* cubic Ti-Nb-Mo compound TiNb2Mo [#216]: r²SCAN shear modulus 27 GPa, Young's modulus 77 GPa
* monoclinic GaSbO4 [#14], temperature: 300: Boltzmann equation in PET-MAD, on a structure that the potential relaxed and DFT didn't share of the lattice thermal conductivity that is tunnelling between modes at 300 K by the Boltzmann equation in a learned potential 1.90 %, share of the heat-carrying phonons' scattering that is by four-phonon collisions at 300 K by the Boltzmann equation in a learned potential 4.7 %, free path beyond which half of the heat is carried at 300 K by the Boltzmann equation in a learned potential 41.3 nm, lattice thermal conductivity along a at 300 K by the Boltzmann equation in a learned potential 24.06 W/(m K), lattice thermal conductivity along b at 300 K by the Boltzmann equation in a learned potential 15.63 W/(m K), lattice thermal conductivity along c at 300 K by the Boltzmann equation in a learned potential 20.50 W/(m K)
* tetragonal zinc aluminum rhenium nitride ZnAlReN4 [#82]: HSE net magnetic moment 0.0 μB per atom
* orthorhombic scandium tantalum boride ScTaB4 [#55], (041) facet: r²SCAN surface energy 2.3 J/m²
* cubic Zr-Al compound Zr3Al [#223]: r²SCAN computed band gap 0.0 eV [measured: Zr3Al (Pm-3m): band gap = 0 eV (a metal, no gap)]
* orthorhombic InGeSiP [#31]: r2SCAN, of the electrons alone, at long wavelengths birefringence 0.103, refractive index 3.437
* orthorhombic ytterbium aluminum oxide Yb2Al2O5 [#62]: r²SCAN density 7.75 g/cm³, energy above competing phases 66 meV/atom, cohesive energy 6.05 eV/atom
* orthorhombic lanthanum bismuth sulfide La3BiS6 [#31]: Meep, on r2SCAN with the gap of HSE06 wire-grid extinction ratio at 248 nm 39.1 dB, wire-grid transmittance at 248 nm 42 %
* wolframite InNbO4: r²SCAN density 6.22 g/cm³, energy above competing phases -54 meV/atom, cohesive energy 5.88 eV/atom
* NaAgGaAlO4 [P2/m]: r2SCAN+rVV10 formation energy -2.2 eV per atom
* cubic scandium gallium nitride Sc3GaN [#221]: r²SCAN shear modulus 95 GPa, Young's modulus 225 GPa
* Ga3AlP4 [P-43m]: r²SCAN volume 20 Å³ per atom
* tetragonal silver zinc titanium telluride Ag2ZnTiTe4 [#121], (001) facet: r²SCAN ionization potential 5.5 eV
* monoclinic MgCrP2O7 [#5], temperature: 600: Boltzmann equation in the hybrid HSE06 mean width of the phonons, as a share of their frequency, at 600 K by the Boltzmann equation in HSE06 11.62 %
* Y3Ga3Al2O12 [Ia-3d], temperature: 600: r²SCAN lattice thermal conductivity in its best direction at 600 K by the Boltzmann equation in r2SCAN 4.82 W/(m K), share of the heat-carrying phonons' scattering that is by four-phonon collisions at 600 K by the Boltzmann equation in r2SCAN 5.1 %, free path beyond which half of the heat is carried at 600 K by the Boltzmann equation in r2SCAN 47.7 nm, lattice thermal conductivity along a at 600 K by the Boltzmann equation in r2SCAN 4.82 W/(m K), lattice thermal conductivity along b at 600 K by the Boltzmann equation in r2SCAN 4.82 W/(m K), lattice thermal conductivity along c at 600 K by the Boltzmann equation in r2SCAN 4.82 W/(m K)
* Cs2Li2TiO4 [P-1], temperature: 300: r²SCAN lattice thermal conductivity along c at 300 K by the Boltzmann equation in r2SCAN 0.82 W/(m K)
* tetragonal Sc4SbTe3 [#139]: r2SCAN+rVV10 volume 25 Å³ per atom
* tetragonal Li-Ag compound LiAg4 [#139]: phonons alone in r2SCAN, at 300 K mean free path of electrons at 300 K 28.6 nm
* orthorhombic iron gallium telluride Fe6GaTe6 [#69]: r²SCAN (remark: the magnetic order is undecided) largest atomic moment 3.12 μB, magnetisation 0.00 T, size of the spin polarisation at Fermi level 0.00 %, lead of parallel spins over the best other order -136 meV per magnetic atom
* orthorhombic yttrium aluminum germanide YAlGe [#63], gap: HSE06: Meep, on r2SCAN mask's difference in best focus between two pitches 11.9 nm, contrast of the mask's dense lines 91.7 %
* tetragonal magnesium indium nitride Mg6In2N [#123]: r²SCAN resistivity at 300 K of a square wire 8 nm wide in r2SCAN, with any correction for spin-orbit coupling 23.8 μΩ cm, Drude lifetime of the electrons at 300 K in r2SCAN, with any correction for spin-orbit coupling 14.2 fs, phonon-limited resistivity at 77 K by Ziman's formula in r2SCAN, with any correction for spin-orbit coupling 1.86 μΩ cm, plasma energy in r2SCAN, with any correction for spin-orbit coupling 5.22 eV, rise of the phonon-limited resistivity with temperature at 300 K in r2SCAN, with any correction for spin-orbit coupling 0.376 % per K, ratio of the highest to the lowest resistivity by direction in r2SCAN, with any correction for spin-orbit coupling 1.33
* rhombohedral iron cobalt aluminum silicide Fe4CoAlSi4 [#160], (11-20) facet: r²SCAN work function 4.8 eV
* orthorhombic copper titanium oxide Cu2TiO3 [#59]: r2SCAN+U+rVV10 formation energy -1.8 eV per atom
* triclinic Ga2OF4 [#2], temperature: 300: HSE lattice thermal conductivity along c at 300 K by the Boltzmann equation in HSE06 2.13 W/(m K)